crystal, space group, system, functional, remark, result, measured
Co4Ga3Nb, I4/mmm, -, DFT (PBEsol), -, electronic DOS in a window of about ±0.2 eV centered on the Fermi energy 0.416 states/eV per atom; degree of spin polarisation around EF 40.00 %; maximum site-projected spin moment 0.601 Bohr magnetons; MAE per atom (> 0 for easy axis) 0.020 meV/atom; magnetocrystalline anisotropy energy per unit volume (positive values favor an easy axis) 0.269 MJ/m³; element-resolved orbital moment for the most magnetic element 0.017 Bohr magnetons, -
Sn7S2Se2Te3, R-3m, "+2.4% biaxial strain in the (0001) plane, other dimensions held", DFT-LDA, -, calculated energy band gap 0.0 eV, -
Sc4Co3, R-3m, -, hybrid DFT (HSE06), -, elastic stiffness constant C33 129.3 GPa; elastic stiffness constant C44 63.15 GPa; Hill-averaged Poisson ratio 0.317; longitudinal sound velocity vl (polycrystalline) 5.605 km/s; transverse elastic wave velocity in the polycrystal 2.899 km/s; elastic Debye temperature θD 378.1 K, -
Ni3PtTa8, I4/m, -, EAM (force field), -, cell volume per atom 16 Å3/atom, -
Cd3MgS2Se2, R3m, -, OFR2, doubtful: the gap is so narrow that the bands may be inverted, directional harmonic mean hole mass ⟨1/mh*⟩⁻¹ 0.564 m₀, -
GeS2, I-42d, uniaxially strained by +1.5% along [001], RS-DDH, -, calculated energy band gap 4.1 eV, unstrained GeS2 (phase not stated): band gap 3.4 eV
B2Cr3Ru5, P4/mbm, -, DFT (PBE), -, maximum site-projected spin moment 2.190 Bohr magnetons, -
ZrNbCN, Pmma, -, DFT (PBEsol), -, optical reflectivity at a wavelength of 589 nm 38.04 %; refractive index at 589 nm 2.409; imaginary refractive index (589 nm) 1.983; refractive index at 193 nm 2.221; imaginary refractive index (193 nm) 2.335, -